Q: What does HSE06 on r2SCAN geometries (VASP) give for sulfur occupying the silicon site at a triple Shockley fault with (5,3) stacking on the (0001) plane of silicon carbide in P6$_{3}$mc (4H stacking, Zhdanov numbers ordered toward the Si-polar face, net charge 0, vs. its bulk k site) (remark: not checked against measurements; a lower structure may be missing)?
A: The site energy E$_{site}$ in cubic (ABC) stacking at a distance of 0.9 Å from the central plane of the fault in the anion-face direction is -0.099 eV and the site energy at 1.6 Å from the fault center toward the cation face (hexagonal stacking) is 0.016 eV.

Q: What does r2SCAN (VASP) give for Au in an interstitial site at the intrinsic (111) stacking fault in germanium in Fd$\bar{3}$m (+1 charge state, referenced to its preferred site in the bulk) (remark: not checked against measurements; the reference site may not be converged)?
A: The E$_{seg}$ (11.5 Å from the fault midplane, coordinated by 6 Ge) is 0.005 eV and the E$_{seg}$ (13.1 Å from the fault midplane, coordinated by 6 Ge) is 0.030 eV.